DFT results

WC predicts that Au<sub>5</sub>Si [C2/m] (remark: doubtful: it includes the strain energy of another functional's geometry) has a formation enthalpy of 0.07 eV per atom. WC gives GaBSi<sub>4</sub>Sb<sub>2</sub> [I-4] (remark: doubtful: it includes the strain energy of another functional's geometry) a formation enthalpy of 0.16 eV per atom. r2SCAN meta-GGA predicts that YRu12B6 [R-3m] has a formation enthalpy of -0.25 eV per atom. PET-OMat-S (machine-learned potential) gives Cr2Au3Cu [P4/mmm] (remark: not the ground state) a formation enthalpy of 0.12 eV per atom. SG4 predicts that Cu<sub>2</sub>ZnY<sub>2</sub>S<sub>5</sub> [Cm] (remark: doubtful: it includes the strain energy of another functional's geometry) has a formation enthalpy of -1.05 eV per atom. SevenNet-0 (machine-learned potential) predicts that SnSiO<sub>3</sub> [P2/c] has a formation enthalpy of -2.21 eV per atom. DFT (PBEsol) predicts that Ca<sub>2</sub>CdH<sub>6</sub> [I4/mmm] has a formation enthalpy of -0.30 eV per atom. r2SCAN+rVV10 gives Nb<sub>5</sub>Te<sub>2</sub> [I4/mmm] (remark: doubtful: it includes the strain energy of another functional's geometry) a formation enthalpy of -0.27 eV per atom.